Computed values

Sc3SeTe2 in Immm | DFT-PBEsol | atomic volume: 22.9 Å³ per atom
Sr<sub>2</sub>CoAuP in P4/mmm, #123 | DFT (r2SCAN) | formation enthalpy: -0.49 eV per atom
TiNbMoSi in P4mm, #99, on the lattice of TiNbMoGa | DFT-PBEsol | phonon-limited in-plane resistivity ρ<sub>ab</sub> at 300 K: 34.17 μΩ cm | c-axis resistivity due to electron-phonon scattering at 300 K: 49.33 μΩ cm | electron-phonon coupling constant λ: 0.593 | mean free path of electrons at 300 K: 3.180 nm
MgScCu in Cmcm, #63 | MACE-MPA-0 (machine-learned potential) | lowest ω<sub>opt</sub>(Γ) (< 0 if imaginary): 46.23 cm⁻¹